DFT results

Formula; Space group; Case; Theory; Remark; Result
MgZnO2; Cm; -3% (001) biaxial strain; rigid-ion Morse (force field); -; "strain energy 11.96 meV/atom; mean in-plane stress (negative in compression) -5.665 GPa"
Li6SiWTe8; P-42m; -1.6% biaxial strain in the (001) plane; PET-MAD-S 1.6 (machine-learned potential); -; "strain energy 0.984 meV/atom; mean in-plane stress (negative in compression) -0.277 GPa"
SnSiC2; P-4m2; +3% (110) biaxial strain; rSCAN; -; "strain energy 21.78 meV/atom; mean in-plane stress (negative in compression) 8.807 GPa"
rutile SnO2; P42/mnm; +2% biaxial strain in the (001) plane; rigid-ion Morse (force field); -; "strain energy 11.69 meV/atom; mean in-plane stress (negative in compression) 7.590 GPa"
ZnTe; F-43m; +3% biaxial strain in (001), no Poisson relaxation; bond-order (force field); -; "strain energy 16.91 meV/atom; mean in-plane stress (negative in compression) 2.971 GPa"
In2Ga5As7; R3m; -1% (0001) biaxial strain; DFT-PBE; -; "strain energy 2.156 meV/atom; mean in-plane stress (negative in compression) -1.291 GPa"
Pd2SiGe; P2_1; [010] axis strained uniaxially by -2%; PET-MAD-S 1.6 (machine-learned potential); -; "strain energy 2.340 meV/atom; applied uniaxial stress (σ > 0 for tension) -2.514 GPa"
InTe; Fm-3m; [001] axis strained uniaxially by -1%; PET-OMat-S (machine-learned potential); -; "strain energy 0.485 meV/atom; applied uniaxial stress (σ > 0 for tension) -0.528 GPa"
zincblende GaSb; F-43m; [110] axis strained uniaxially by -1.5%; PET-MAD-S 1.6 (machine-learned potential); -; "strain energy 1.681 meV/atom; applied uniaxial stress (σ > 0 for tension) -1.205 GPa"
NaCl-type LiH; -; +3.6% shear deformation between [110] and [001]; DFT-PBEsol; -; "strain energy 1.548 meV/atom; τ_shear 1.755 GPa"
InScAl2O6; P2_1/c; +1% (001) biaxial strain; DFT-PBE; -; "strain energy 1.643 meV/atom; mean in-plane stress (negative in compression) 2.320 GPa"
TiSi4C5; R3m; -1.2% (11-20) biaxial strain; MACE-MPA-0 (machine-learned potential); -; "strain energy 4.061 meV/atom; mean in-plane stress (negative in compression) -4.918 GPa"
LaYAl2O6; Imm2; [001] axis strained uniaxially by -1.5%; SevenNet-0 (machine-learned potential); -; "strain energy 2.172 meV/atom; applied uniaxial stress (σ > 0 for tension) -4.271 GPa"
AlBN2; P-4m2; -3.6% biaxial strain in (001), no Poisson relaxation; DFT (r2SCAN); -; "strain energy 45.29 meV/atom; mean in-plane stress (negative in compression) -26.35 GPa"
4H-Ge; P6_3/mmc; +1% (0001) biaxial strain; GFN1-xTB (tight binding); -; "strain energy 2.096 meV/atom; mean in-plane stress (negative in compression) 1.333 GPa"
NiAs-type MoN; P63/mmc; +3% uniaxial strain along [1-100], other dimensions held; MACE-MPA-0 (machine-learned potential); -; "strain energy 16.65 meV/atom; applied uniaxial stress (σ > 0 for tension) 16.92 GPa"
cubic BaZrO3; Pm-3m; -2% uniaxial strain along [111]; MACE-MPA-0 (machine-learned potential); -; "strain energy 3.896 meV/atom; applied uniaxial stress (σ > 0 for tension) -4.071 GPa"
3R-MoSSe; R3m; -1% (0001) biaxial strain; MACE-MPA-0+D3(BJ) (machine-learned potential); -; "strain energy 3.469 meV/atom; mean in-plane stress (negative in compression) -3.019 GPa"
SrCaRu2O6; I-42m; +1.2% biaxial strain in the (001) plane; MACE-MPA-0 (machine-learned potential); -; "strain energy 1.731 meV/atom; mean in-plane stress (negative in compression) 1.880 GPa"
Mg14SiBi; Amm2; +1.5% biaxial strain in the (001) plane; PET-OMAD-S (machine-learned potential); -; "strain energy 2.135 meV/atom; mean in-plane stress (negative in compression) 0.995 GPa"
Al5PAs4; I-4; -1.5% (001) biaxial strain; PET-OMat-S+D3(BJ) (machine-learned potential); -; "strain energy 3.471 meV/atom; mean in-plane stress (negative in compression) -1.714 GPa"
cubic perovskite CaTiO3; -; +2% biaxial strain in (001), no Poisson relaxation; DFT (r2SCAN); -; "strain energy 12.77 meV/atom; mean in-plane stress (negative in compression) 8.492 GPa"
MnZnSe2; C2/m; +1% (001) biaxial strain; PET-OMat-S (machine-learned potential); -; "strain energy 1.436 meV/atom; mean in-plane stress (negative in compression) 1.135 GPa"
Mn6IrPt; P-6m2; +1.5% biaxial strain in (0001), no Poisson relaxation; DFT (LDA); doubtful: it includes the strain energy of another functional's geometry; strain energy 43.79 meV/atom